Q: What does DFT (r2SCAN) give for La$_{4}$SnSb$_{2}$ (space group I$\bar{4}$2d, No. 122)?
A: The ΔE$_{f}$ is -1.20 eV atom⁻¹.

Task: estimate the DFT (r2SCAN) result for lanthanum disilicide (LaSi$_{2}$) (space group P6/mmm, No. 191).
Answer: ΔE$_{f}$ -0.67 eV atom⁻¹
Experiment gives LaSi2 (I41/amd) a formation enthalpy of -44.4 kcal/mol (298 K).

Q: What does DFT (r2SCAN) give for Tm2Co2Al (space group Immm)?
A: The ΔE$_{f}$ is -0.35 eV atom⁻¹.

Q: What does DFT (r2SCAN) give for Ti$_{8}$ON$_{3}$ (space group C2/m, No. 12)?
A: The ΔE$_{f}$ is -1.57 eV atom⁻¹.

Q: What does DFT (r2SCAN) give for Nb$_{4}$V$_{2}$Si$_{5}$ (space group Ibam, No. 72)?
A: The ΔE$_{f}$ is -0.68 eV atom⁻¹.